LaMg<sub>2</sub>Pt<sub>4</sub>Al [#166] by r²SCAN => number of 5d electrons per lanthanum atom in filled states 2.1, E<sub>F</sub>-referenced center of mass of the occupied La 5d partial DOS -2.17 eV, number of 4f electrons per lanthanum atom in filled states 0.2, E<sub>F</sub>-referenced center of mass of the occupied La 4f partial DOS -1.73 eV, number of 5d electrons per platinum atom in filled states 9.2, E<sub>F</sub>-referenced center of mass of the occupied Pt 5d partial DOS -3.24 eV
La<sub>4</sub>Ni<sub>6</sub>Al<sub>23</sub> [#12] by r²SCAN => number of 5d electrons per lanthanum atom in filled states 2.7, E<sub>F</sub>-referenced center of mass of the occupied La 5d partial DOS -2.46 eV, number of 4f electrons per lanthanum atom in filled states 0.2, E<sub>F</sub>-referenced center of mass of the occupied La 4f partial DOS -1.66 eV, number of 3d electrons per nickel atom in filled states 8.9, E<sub>F</sub>-referenced center of mass of the occupied Ni 3d partial DOS -2.62 eV
CeAc<sub>2</sub>CoO<sub>6</sub> [#14] by r2SCAN+U => number of 6d electrons per actinium atom in filled states 1.1, band center ε_6d − E<sub>VBM</sub> of occupied Ac states -2.88 eV, number of 5f electrons per actinium atom in filled states 0.4, band center ε_5f − E<sub>VBM</sub> of occupied Ac states -2.37 eV, number of 2p electrons per oxygen atom in filled states 4.8, band center ε_2p − E<sub>VBM</sub> of occupied O states -2.39 eV
Ti<sub>2</sub>Ni<sub>2</sub>Zn [#71] by r²SCAN => number of 3d electrons per titanium atom in filled states 3.0, E<sub>F</sub>-referenced center of mass of the occupied Ti 3d partial DOS -2.02 eV, number of 3d electrons per nickel atom in filled states 8.8, E<sub>F</sub>-referenced center of mass of the occupied Ni 3d partial DOS -2.71 eV, number of 3d electrons per zinc atom in filled states 9.9, E<sub>F</sub>-referenced center of mass of the occupied Zn 3d partial DOS -7.52 eV
CsMnP<sub>2</sub>S<sub>7</sub> [#5] by r2SCAN+rVV10 => number of 5p electrons per cesium atom in filled states 6.0, E<sub>F</sub>-referenced center of mass of the occupied Cs 5p partial DOS -8.12 eV, number of 3d electrons per manganese atom in filled states 5.3, E<sub>F</sub>-referenced center of mass of the occupied Mn 3d partial DOS -3.40 eV, number of 3p electrons per phosphorus atom in filled states 2.8, number of 3p electrons per sulfur atom in filled states 4.6
Sr2Ir3As4 [Fmmm] by r²SCAN => number of 5d electrons per iridium atom in filled states 8.0, E<sub>F</sub>-referenced center of mass of the occupied Ir 5d partial DOS -3.56 eV, number of 4s electrons per arsenic atom in filled states 1.8, E<sub>F</sub>-referenced center of mass of the occupied As 4s partial DOS -11.57 eV, number of 4p electrons per arsenic atom in filled states 3.7, E<sub>F</sub>-referenced center of mass of the occupied As 4p partial DOS -3.98 eV
RbPu<sub>3</sub>I<sub>8</sub> [#166] by r2SCAN+rVV10 => number of 4p electrons per rubidium atom in filled states 6.0, E<sub>F</sub>-referenced center of mass of the occupied Rb 4p partial DOS -12.04 eV, number of 6d electrons per plutonium atom in filled states 1.6, number of 5f electrons per plutonium atom in filled states 5.7, E<sub>F</sub>-referenced center of mass of the occupied Pu 5f partial DOS -0.70 eV, number of 5p electrons per iodine atom in filled states 5.3
Sc<sub>2</sub>Ru<sub>5</sub>GeB<sub>2</sub> [#127] by r²SCAN => number of 4p electrons per germanium atom in filled states 2.8, E<sub>F</sub>-referenced center of mass of the occupied Ge 4p partial DOS -3.90 eV, number of 2p electrons per boron atom in filled states 2.4, E<sub>F</sub>-referenced center of mass of the occupied B 2p partial DOS -3.89 eV
ZrCoIn<sub>5</sub> [#123] by r²SCAN => number of 5p electrons per indium atom in filled states 2.1, E<sub>F</sub>-referenced center of mass of the occupied In 5p partial DOS -3.87 eV
Ag6CoF12 [P-1] by r2SCAN+U => number of 4d electrons per silver atom in filled states 9.6, E<sub>F</sub>-referenced center of mass of the occupied Ag 4d partial DOS -2.03 eV, number of 3d electrons per cobalt atom in filled states 6.6, E<sub>F</sub>-referenced center of mass of the occupied Co 3d partial DOS -5.80 eV, number of 2p electrons per fluorine atom in filled states 5.7, E<sub>F</sub>-referenced center of mass of the occupied F 2p partial DOS -4.20 eV
Pb2HgO2Cl2 [C2/m] by r2SCAN+rVV10 => number of 6s electrons per lead atom in filled states 1.9, band center ε_6s − E<sub>VBM</sub> of occupied Pb states -6.01 eV, number of 6p electrons per lead atom in filled states 1.0, band center ε_6p − E<sub>VBM</sub> of occupied Pb states -2.98 eV, number of 5d electrons per mercury atom in filled states 9.8, band center ε_5d − E<sub>VBM</sub> of occupied Hg states -5.87 eV
LaAgZn<sub>3</sub> [#194] by r²SCAN => number of 3d electrons per zinc atom in filled states 10, E<sub>F</sub>-referenced center of mass of the occupied Zn 3d partial DOS -7.45 eV
CaAuAl [#189] by r²SCAN => number of 5d electrons per gold atom in filled states 9.7, E<sub>F</sub>-referenced center of mass of the occupied Au 5d partial DOS -5.23 eV, number of 3p electrons per aluminum atom in filled states 2.7, E<sub>F</sub>-referenced center of mass of the occupied Al 3p partial DOS -2.76 eV
CaFeRuB<sub>2</sub> [#119] by r²SCAN => number of 3d electrons per iron atom in filled states 6.8, E<sub>F</sub>-referenced center of mass of the occupied Fe 3d partial DOS -2.56 eV, number of 4d electrons per ruthenium atom in filled states 7.3, E<sub>F</sub>-referenced center of mass of the occupied Ru 4d partial DOS -3.37 eV, number of 2p electrons per boron atom in filled states 2.6, E<sub>F</sub>-referenced center of mass of the occupied B 2p partial DOS -3.28 eV
Mg<sub>3</sub>In<sub>2</sub>Sn [#123] by r²SCAN => number of 5s electrons per indium atom in filled states 1.4, E<sub>F</sub>-referenced center of mass of the occupied In 5s partial DOS -5.45 eV, number of 5p electrons per indium atom in filled states 2.8, E<sub>F</sub>-referenced center of mass of the occupied In 5p partial DOS -3.00 eV, number of 5s electrons per tin atom in filled states 1.7, E<sub>F</sub>-referenced center of mass of the occupied Sn 5s partial DOS -7.25 eV
K<sub>4</sub>Pu<sub>3</sub>ZrSe<sub>8</sub> [#166] by r2SCAN+rVV10 => number of 3p electrons per potassium atom in filled states 6.0, E<sub>F</sub>-referenced center of mass of the occupied K 3p partial DOS -15.05 eV, number of 6d electrons per plutonium atom in filled states 2.0, number of 5f electrons per plutonium atom in filled states 5.4, E<sub>F</sub>-referenced center of mass of the occupied Pu 5f partial DOS -1.06 eV, number of 4d electrons per zirconium atom in filled states 2.6
SrLa<sub>2</sub>Ag<sub>2</sub>Al<sub>7</sub> [#166] by r²SCAN => number of 5d electrons per lanthanum atom in filled states 2.4, E<sub>F</sub>-referenced center of mass of the occupied La 5d partial DOS -1.94 eV, number of 4f electrons per lanthanum atom in filled states 0.1, E<sub>F</sub>-referenced center of mass of the occupied La 4f partial DOS -1.30 eV, number of 4d electrons per silver atom in filled states 9.8, E<sub>F</sub>-referenced center of mass of the occupied Ag 4d partial DOS -5.52 eV
Li<sub>2</sub>Pd(OH)<sub>6</sub> [#147] by r2SCAN+rVV10 => number of 4d electrons per palladium atom in filled states 7.9, band center ε_4d − E<sub>VBM</sub> of occupied Pd states -3.32 eV, number of 2p electrons per oxygen atom in filled states 5.0, band center ε_2p − E<sub>VBM</sub> of occupied O states -3.12 eV, number of 1s electrons per hydrogen atom in filled states 0.3, band center ε_1s − E<sub>VBM</sub> of occupied H states -5.83 eV
ScNb<sub>2</sub>Pd<sub>9</sub> [#123] by r²SCAN => number of 3d electrons per scandium atom in filled states 1.7, E<sub>F</sub>-referenced center of mass of the occupied Sc 3d partial DOS -3.42 eV, number of 4d electrons per niobium atom in filled states 4.0, E<sub>F</sub>-referenced center of mass of the occupied Nb 4d partial DOS -3.57 eV, number of 4d electrons per palladium atom in filled states 9.2, E<sub>F</sub>-referenced center of mass of the occupied Pd 4d partial DOS -3.91 eV
CuSeS [#10] by r²SCAN => number of 3d electrons per copper atom in filled states 9.6, E<sub>F</sub>-referenced center of mass of the occupied Cu 3d partial DOS -2.76 eV, number of 4p electrons per selenium atom in filled states 4.4, E<sub>F</sub>-referenced center of mass of the occupied Se 4p partial DOS -4.12 eV, number of 3p electrons per sulfur atom in filled states 4.4, E<sub>F</sub>-referenced center of mass of the occupied S 3p partial DOS -4.21 eV
Sr<sub>4</sub>Pt [#64] by r2SCAN+rVV10 => number of 5d electrons per platinum atom in filled states 9.6, E<sub>F</sub>-referenced center of mass of the occupied Pt 5d partial DOS -3.11 eV
CaAl [#57] by r²SCAN => number of 3p electrons per aluminum atom in filled states 2.9, E<sub>F</sub>-referenced center of mass of the occupied Al 3p partial DOS -1.82 eV
Ti<sub>5</sub>GaSb<sub>2</sub> [#140] by r²SCAN => number of 5s electrons per antimony atom in filled states 1.5, E<sub>F</sub>-referenced center of mass of the occupied Sb 5s partial DOS -10.47 eV, number of 5p electrons per antimony atom in filled states 3.8, E<sub>F</sub>-referenced center of mass of the occupied Sb 5p partial DOS -3.84 eV
Rb<sub>2</sub>CeSb<sub>2</sub>O<sub>6</sub> [#12] by r2SCAN+rVV10 => number of 4p electrons per rubidium atom in filled states 6.0, band center ε_4p − E<sub>VBM</sub> of occupied Rb states -9.24 eV, number of 5d electrons per cerium atom in filled states 1.5, band center ε_5d − E<sub>VBM</sub> of occupied Ce states -2.65 eV, number of 4f electrons per cerium atom in filled states 0.9, band center ε_4f − E<sub>VBM</sub> of occupied Ce states -1.46 eV
Mg8In5Ga [I-4] by r²SCAN => number of 5s electrons per indium atom in filled states 1.6, E<sub>F</sub>-referenced center of mass of the occupied In 5s partial DOS -5.46 eV, number of 5p electrons per indium atom in filled states 3.0, E<sub>F</sub>-referenced center of mass of the occupied In 5p partial DOS -2.59 eV, number of 4s electrons per gallium atom in filled states 1.7, E<sub>F</sub>-referenced center of mass of the occupied Ga 4s partial DOS -5.83 eV
La3Rh2Pd2Ge4 [Immm] by r²SCAN => number of 5d electrons per lanthanum atom in filled states 2.0, E<sub>F</sub>-referenced center of mass of the occupied La 5d partial DOS -2.46 eV, number of 4f electrons per lanthanum atom in filled states 0.2, E<sub>F</sub>-referenced center of mass of the occupied La 4f partial DOS -1.69 eV, number of 4d electrons per rhodium atom in filled states 8.4, E<sub>F</sub>-referenced center of mass of the occupied Rh 4d partial DOS -2.37 eV
V<sub>6</sub>Mo<sub>3</sub>Ru [#11] by r²SCAN => number of 3d electrons per vanadium atom in filled states 3.9, E<sub>F</sub>-referenced center of mass of the occupied V 3d partial DOS -1.69 eV, number of 4d electrons per molybdenum atom in filled states 5.4, E<sub>F</sub>-referenced center of mass of the occupied Mo 4d partial DOS -2.28 eV, number of 4d electrons per ruthenium atom in filled states 7.3, E<sub>F</sub>-referenced center of mass of the occupied Ru 4d partial DOS -3.15 eV
AgC3O2N4H3 [P-1] by r2SCAN+rVV10 => number of 2p electrons per nitrogen atom in filled states 2.9, band center ε_2p − E<sub>VBM</sub> of occupied N states -4.88 eV, number of 1s electrons per hydrogen atom in filled states 0.6, band center ε_1s − E<sub>VBM</sub> of occupied H states -6.76 eV
KCuPdSe5 [P21/m] by r²SCAN => number of 3p electrons per potassium atom in filled states 6.0, band center ε_3p − E<sub>VBM</sub> of occupied K states -13.74 eV, number of 3d electrons per copper atom in filled states 9.7, band center ε_3d − E<sub>VBM</sub> of occupied Cu states -2.10 eV, number of 4d electrons per palladium atom in filled states 9.1, band center ε_4d − E<sub>VBM</sub> of occupied Pd states -2.49 eV
TlLa<sub>2</sub>CuS<sub>4</sub> [#63] by r2SCAN+rVV10 => number of 3d electrons per copper atom in filled states 9.7, band center ε_3d − E<sub>VBM</sub> of occupied Cu states -1.72 eV, number of 3p electrons per sulfur atom in filled states 4.7, band center ε_3p − E<sub>VBM</sub> of occupied S states -2.65 eV
Ni<sub>2</sub>RhSb [#119] by r²SCAN => number of 3d electrons per nickel atom in filled states 8.9, E<sub>F</sub>-referenced center of mass of the occupied Ni 3d partial DOS -1.68 eV, number of 4d electrons per rhodium atom in filled states 8.5, E<sub>F</sub>-referenced center of mass of the occupied Rh 4d partial DOS -2.94 eV, number of 5s electrons per antimony atom in filled states 1.5, E<sub>F</sub>-referenced center of mass of the occupied Sb 5s partial DOS -11.12 eV
BiAs [Fm-3m] by r2SCAN+rVV10 => number of 6s electrons per bismuth atom in filled states 1.9, E<sub>F</sub>-referenced center of mass of the occupied Bi 6s partial DOS -10.94 eV, number of 6p electrons per bismuth atom in filled states 2.6, E<sub>F</sub>-referenced center of mass of the occupied Bi 6p partial DOS -3.77 eV, number of 4s electrons per arsenic atom in filled states 1.8, E<sub>F</sub>-referenced center of mass of the occupied As 4s partial DOS -10.60 eV